Within r2SCAN+rVV10, the reaction O-Si(OEt)3* + H2O → O-Si(OH)(OEt)2* + EtOH (co-reactant's ligand exchange; following O-H* + Si(OEt)4 → O-Si(OEt)3* + EtOH; the grafted Si is bonded to one O of the surface) on a-SiO$_2$ surface, OH coverage 4.1 nm⁻² (cell cross-section 1.45 nm² parallel to the surface) (remark: one patch of a glass that a learned potential made) is found to have a zero-point energy correction to the activation energy from the adsorbed state of -0.06 eV, a ZPE correction to the transition state energy, referenced to the separated reactants of 0.03 eV, a ΔZPE_ads before reaction of 0.09 eV and a ZPE contribution to the overall reaction energy, with reactants and products both at infinite separation of 0.05 eV.